Calculated properties

La2Cu2Zn4SiGe [Pmm2], 1 + 1 superlattice
functional: AM05
density of states within about 0.4 eV of the Fermi level: 0.382 states/eV per atom

LaCeCu2Si2 [P-3m1, no. 164], 1/1 superlattice
functional: optB88-vdW
density of states within about 0.4 eV of the Fermi level: 1.578 states/eV per atom
spin polarisation near the Fermi level: 37.42 %
largest spin moment on one atom: 0.527 μB

CaLaTe2 [P4/mmm]
functional: MVS
density of states within about 0.4 eV of the Fermi level: 0.410 states/eV per atom

LaAg2AlPb [I4mm, no. 107], 1/1 superlattice
functional: DFT (PBEsol)
density of states within about 0.4 eV of the Fermi level: 0.407 states/eV per atom

inverse Heusler Fe2CoSi [F-43m]
functional: LAK
density of states within about 0.4 eV of the Fermi level: 0.575 states/eV per atom
spin polarisation near the Fermi level: -34.23 %
largest spin moment on one atom: 2.841 μB

GdH3 [P63/mmc, no. 194]
functional: HSE06 hybrid DFT
density of states within about 0.4 eV of the Fermi level: 0.017 states/eV per atom
largest spin moment on one atom: 6.864 μB

PdAl2 [Fm-3m, no. 225]
functional: DFT-LDA
density of states within about 0.4 eV of the Fermi level: 0.388 states/eV per atom

Ru3As2 [P-3m1, no. 164]
functional: rev-vdW-DF2
density of states within about 0.4 eV of the Fermi level: 0.731 states/eV per atom